r2SCAN, of the electrons alone, at long wavelengths predicts that orthorhombic VSbO5 (Cmcm) has a refractive index of 1.882 and a birefringence of 0.111.
r2SCAN+rVV10 with independent particles and HSE06's gap, where absorption reaches 1 per μm gives YOBr3 (P21) (remark: by direct transitions alone, 0.29 eV above the indirect gap) a photon energy at which absorption reaches 1 per μm of 3.16 eV.